{"formula": "Ca1 Ni2 P4", "sg": "Fddd, No. 70", "case": "(100) face, film 5.1 angstroms in thickness", "xc": "PBEsol", "density of states within about 0.2 eV of the Fermi energy [states/eV per atom]": 0.539}
{"formula": "LaRhGe2", "sg": "Cmcm", "xc": "r²SCAN+D3(BJ)-ATM", "density of states within about 0.2 eV of the Fermi energy [states/eV per atom]": 0.479}
{"formula": "Ca5Pt2", "sg": "C2/c", "case": "(001) surface, 3.7 Å film", "xc": "r²SCAN+SOC", "density of states within about 0.2 eV of the Fermi energy [states/eV per atom]": 0.459}
{"formula": "Bi1 La1 Ni2 Sb1", "sg": "P4/nmm, No. 129", "xc": "r2SCAN", "density of states within about 0.2 eV of the Fermi energy [states/eV per atom]": 0.473}
{"formula": "Co4 Ni3", "sg": "P63/m, No. 176", "case": "(0001) face, film 9.9 angstroms in thickness", "xc": "r2SCAN", "density of states within about 0.2 eV of the Fermi energy [states/eV per atom]": 0.894, "largest local magnetic moment (spin contribution) [μ_B]": 2.031}
{"formula": "Ga3 N1 P1 Sb1", "sg": "Imm2, No. 44", "xc": "r²SCAN-L", "density of states within about 0.2 eV of the Fermi energy [states/eV per atom]": 0.188}
{"formula": "NaCl-type InSe", "case": "(001) face, film 8.7 angstroms in thickness", "xc": "HSE06", "density of states within about 0.2 eV of the Fermi energy [states/eV per atom]": 0.347}
{"formula": "Sc4Pd2CuIn", "sg": "R-3m", "case": "(10-10) surface, 6.8 Å film", "xc": "HSE12", "density of states within about 0.2 eV of the Fermi energy [states/eV per atom]": 0.450}
{"formula": "Co2PdNi3", "sg": "C2/m", "xc": "r2SCAN", "density of states within about 0.2 eV of the Fermi energy [states/eV per atom]": 0.942, "spin polarization ratio near the Fermi energy [%]": -72.43, "largest local magnetic moment (spin contribution) [μ_B]": 2.017}
{"formula": "Sb2 Sr1 Ti1", "sg": "R-3m, No. 166", "case": "(11-20) face, film 6.2 angstroms in thickness", "xc": "WC", "density of states within about 0.2 eV of the Fermi energy [states/eV per atom]": 0.985}
{"formula": "Pt5 Rh1", "sg": "P4/mmm, No. 123", "case": "(110) face, film 5.8 angstroms in thickness", "xc": "PBEsol", "density of states within about 0.2 eV of the Fermi energy [states/eV per atom]": 1.785}
{"formula": "Mo1 Nb3 Ta1", "sg": "P-1, No. 2", "case": "(100) face, film 10.3 angstroms in thickness", "xc": "r2SCAN", "density of states within about 0.2 eV of the Fermi energy [states/eV per atom]": 0.989}